Calculated properties

We ran DFT-r2SCAN on FeZr in No. 221 and found that its calculated bandgap energy is 0.00 eV.
When C12H8O2S in P21 is calculated with r²SCAN+rVV10, the K/G is 1.99, the compressional wave velocity is 3.47 km s⁻¹, the transverse acoustic velocity is 1.90 km s⁻¹, the Debye velocity is 2.12 km s⁻¹, the Debye temperature is 289 K and the minimum lattice thermal conductivity is 0.85 W/m·K.
When SnAu₂Ca in No. 225 is calculated with DFT-r2SCAN, the optical reflectivity R at 450 nm is 71 %, the optical reflectivity R at 550 nm is 71 %, the optical reflectivity R at 633 nm is 83 % and the optical reflectivity R at 650 nm is 84 %.
We ran DFT-r2SCAN on Zn₃Ni₁₂Cr in No. 123 and found that its orbital-resolved DOS at EF for Cr 3d (eV⁻¹ per Cr atom) is 1.09, its orbital-resolved DOS at EF for Ni 3d (eV⁻¹ per Ni atom) is 0.80 and its orbital-resolved DOS at EF for Zn 3d (eV⁻¹ per Zn atom) is 0.020.
When NbKB₂O₆ in No. 31 is calculated with r²SCAN shifted to the HSE06 gap, the n∞ is 1.76, the high-frequency dielectric constant is 3.09, the index of refraction n for 589 nm light is 1.79, the long-wavelength birefringence is 0.034, the 589 nm birefringence is 0.038 and the Abbe number (νd) is 33.
When GaLuSe₂ in No. 166 is calculated with DFT-r2SCAN, the r2SCAN band gap without spin-orbit coupling is 0.62 eV.
When Fe₅LaAs₃ in No. 63 is calculated with DFT-r2SCAN, the μ_0M_s is 1.08 T and the spin polarization at the Fermi level is -39 %.
We ran DFT-r2SCAN on Ga₃InPt₄Sr₂ in No. 115 and found that its compression modulus is 101 GPa.
We ran DFT-HSE06 on WKF₆ in No. 2 and found that its magnitude of the largest W magnetic moment within atomic spheres is 0.44 μB.
We ran DFT-r2SCAN on Cu2ZnInSe4 in I-42m and found that its optical reflectivity R at 450 nm is 22 %, its optical reflectivity R at 550 nm is 19 %, its optical reflectivity R at 633 nm is 14 % and its optical reflectivity R at 650 nm is 13 %.
When Ag₃AsF₆I₂ in No. 12 is calculated with r²SCAN+rVV10, the volume per atom is 19.2 A^3/atom.
When LiRb₂SbBr₆ in No. 225 is calculated with r²SCAN+rVV10, the calculated Eg^dir (with SOC) is 2.98 eV.